Calculated properties

r2SCAN+rVV10 gives amorphous Al54La46 oxynitride with 14% N (remark: a learned potential made the glass) a harmonic phonon specific heat at 100 K of 0.184 J/g·K, a harmonic phonon specific heat at 150 K of 0.273 J/g·K, a harmonic phonon specific heat at 200 K of 0.343 J/g·K, a harmonic phonon specific heat at 250 K of 0.397 J/g·K, a harmonic phonon specific heat at 300 K of 0.438 J/g·K and a harmonic phonon specific heat at 400 K of 0.492 J/g·K.